Crystal	Symmetry	System	Theory	Remark	Result
Ga2BP3	P3m1, no. 156	-	r2SCAN meta-GGA	-	hole mass (harmonic mean over directions) 0.246 m_e
CuBiNF	P3m1, no. 156	-	PBEsol+D3(BJ)	-	density of states within about 0.2 eV of the Fermi level 0.632 states/eV per atom; mean Fermi velocity 4.059 10⁵ m/s
Ti8C5	R-3m, no. 166	+1% biaxial strain in the (11-20) plane	r2SCAN+D3(BJ)-ATM	-	volume 12 Å³/atom
KSe	P-62m, no. 189	-	optB88-vdW	-	volume 34 Å³/atom
BaSrHfSnO6	Pmmm	+1.6% uniaxial strain along [010], other dimensions held	DFT (PBE)	-	energy relative to the unstrained cell 3.029 meV/atom; uniaxial stress, positive in tension 4.132 GPa
AuAg9In2	P4/mmm, no. 123	+2.4% biaxial strain in the (100) plane, other dimensions held	DFT (PBEsol)	-	computed band gap 0.0 eV
V2MoRu	Fm-3m, no. 225	at 6 GPa	MACE-MPA-0 (machine-learned potential)	-	volume 14 Å³/atom
ordered K1.5Na1.5Cu3As2	Cm, no. 8	-2.25% biaxial strain in the (001) plane, other dimensions held	DFT (PBEsol)	doubtful	mean electron mass 0.28 m_e
Mg3Si	P63/m, no. 176	-	PET-OMat-S (machine-learned potential)	-	energy of formation 0.0 eV/atom
ordered CaZr0.5Ti0.5O3	P4/mmm, no. 123	-	MS2	-	computed smallest direct gap 2.425 eV
Sr2Cu3InO7	Pmmm, no. 47	at 8 GPa	PBEsol+D3(BJ)+U	-	density of states within about 0.4 eV of the Fermi level 0.237 states/eV per atom
ordered WSe1.75Te0.25	P3m1, no. 156	-	PBE+D3(BJ)	-	mean electron mass 0.48 m_e
BeMg3Hg3S7	R3m, no. 160	-	DFT (PBE)	-	mean electron mass 0.15 m_e
MgScInC	P-6m2	-	SevenNet-l3i5 (machine-learned potential)	-	bulk modulus 53 GPa
HfWO5	I4mm, no. 107	-	HSE06@PBE	-	computed band gap 3.3 eV
ordered Hf0.25Ti0.75Si2	Amm2, no. 38	-	PET-OMAD-S (machine-learned potential)	-	shear modulus (Hill average) 96.09 GPa; Young's modulus (Hill average) 232.2 GPa; Poisson's ratio (Hill average) 0.208; longitudinal speed of sound in a polycrystal 7.051 km/s; transverse speed of sound in a polycrystal 4.281 km/s; elastic Debye temperature 578.5 K
TaW2Mo2C5	P3m1	P3m1 order with 17% unlike pairs	DFT (PBEsol)	-	energy of formation -0.2 eV/atom
AlB2-type ScB2	P6/mmm	-1.5% uniaxial strain along [1-100], other dimensions held	DFT (PBE)	-	density of states within about 0.2 eV of the Fermi level 0.303 states/eV per atom; mean Fermi velocity 6.065 10⁵ m/s; energy relative to the unstrained cell 3.725 meV/atom; uniaxial stress, positive in tension -7.956 GPa
BaAl2HfO6	P4/mmm, no. 123	-	HSE06@PBE	-	computed smallest direct gap 4.324 eV
CoNiAl2	Cmmm, no. 65	+1% biaxial strain in the (001) plane, other dimensions held	PW91	-	density of states within about 0.2 eV of the Fermi level 0.618 states/eV per atom
YAlO3	Imma, no. 74	-0.75% uniaxial strain along [001]	LAK	-	computed band gap 5.2 eV
CuInSe2	C2/m	-	PET-MAD-S 1.6 (machine-learned potential)	doubtful	lowest optical phonon at the zone centre (negative if imaginary) 49.31 cm⁻¹
GeSi3O8	P312	-	SevenNet-l3i5 (machine-learned potential)	-	volume 17 Å³/atom
ordered In0.8Ga0.2Sb	R3m, no. 160	-1% uniaxial strain along [11-20]	DFT (PBE)	-	volume 35 Å³/atom